| formula | system | method | remark | ²⁹Si a_iso [MHz] | anisotropic part b of the silicon-29 hyperfine interaction (where A∥ = a + 2b) [MHz] |
|---|---|---|---|---|---|
| c-Si | complex formed by a substitutional N impurity and O in an interstitial position, charge 0, spin 1/2, about C1 symmetry, nucleus: Si with 3 Si at 2.32 to 2.33 Å, with the most spin | DFT-HSE06 | the isotropic part lacks core polarization | -244 | -62.7 |